## PtSi₂ (#58)
DFT (PBEsol) results
resistivity ρ at 300 K: 24.5 uOhm cm

## Na₂Rb₃I₅ (#71)
DFT (PBEsol) results
lowest Γ-point phonon frequency excluding acoustic modes (imaginary reported as negative): 17.85 cm^-1
orientationally averaged electronic relative permittivity ε_r,∞: 3.234
static refractive index n(0) averaged over directions: 1.798

## Ti₃TaSi₈ (#21)
MACE-MPA-0 (machine-learned potential) results
formation energy: -0.53 eV/atom

## MgHgZn2Te4 (R3m)
r2SCAN meta-GGA results
remark: doubtful
orientation-averaged phonon thermal conductivity at 300 K: 2.179 W/(m K)
Tr(κ_L)/3 at 300 K with zero isotopic mass variance: 2.227 W/(m K)

## HgAg₂SiSe₂Te₂ (#42)
DFT-LDA results
cell volume per atom: 27.3 Å^3/atom

## Ag2InGaTe4 (I-4)
PET-OMat-S (machine-learned potential) results
cell volume per atom: 33.4 Å^3/atom

## HfTa2Pt2S10 (C2/m), -1.5% biaxial strain in the (100) plane
HSE06+D3(BJ) results
electronic density of states near the Fermi level (within about 0.4 eV): 0.212 states/eV per atom
strain energy E_s: 4.280 meV atom⁻¹
average in-plane stress (σ_xx + σ_yy)/2 (tensile > 0): -2.438 GPa

## VTiHfN₃ (#156), (0001)-plane biaxial strain: -1.6%
r2SCAN+SOC results
cell volume per atom: 9.8 Å^3/atom